Computed values

[HSE06] monoclinic RbAgInCl6 [C2], (100) face, film thickness 6.9 Å: density of states within about 0.2 eV of the Fermi energy = 0.601 states/eV per atom
[HSE06] orthorhombic TaPd3 [Pmmn], (001) face, film thickness 4.8 Å (remark: doubtful): density of states within about 0.2 eV of the Fermi energy = 0.432 states/eV per atom
[WC] hexagonal NiGe [P6/mmm]: density of states within about 0.2 eV of the Fermi energy = 0.647 states/eV per atom
[r2SCAN+rVV10+SOC] orthorhombic WReSSe3 [Pmn21], nanosheet, 2-layer-thick film (remark: doubtful: the cells may differ in a second way, such as a distortion that only some of them made, so their differences needn't come from the stated change): density of states within about 0.2 eV of the Fermi energy = 0.450 states/eV per atom
[PBEsol] V2MoAu [P4/mmm], (110) surface, 4.4 Å film: density of states within about 0.2 eV of the Fermi energy = 1.284 states/eV per atom
[HSE06] GdHg, (110) film, about 13 Å thick, with Mn for the outermost Gd: density of states within about 0.2 eV of the Fermi energy = 0.426 states/eV per atom, spin polarization near EF = -10.83 %, maximum local spin moment = 7.339 μB
[PBEsol] trigonal InSn2Te3 [P-3m1], (11-20) face, film thickness 8.8 Å (remark: doubtful): density of states within about 0.2 eV of the Fermi energy = 0.222 states/eV per atom
[optPBE-vdW] cubic MnFeAl2 [Fm-3m], (110) face, film thickness 8.2 Å: density of states within about 0.2 eV of the Fermi energy = 0.688 states/eV per atom, spin polarization near EF = -36.07 %, maximum local spin moment = 2.861 μB